Calculated properties

Q: What does HSE give for a (101)-oriented surface of Cs3(HSeO4)(SeO4) (P21/m) (2 O (out of SeO2) termination above Cs, Se (out of SeO2) and O, from the bulk band edges)?
A: The IP is 7.87 eV.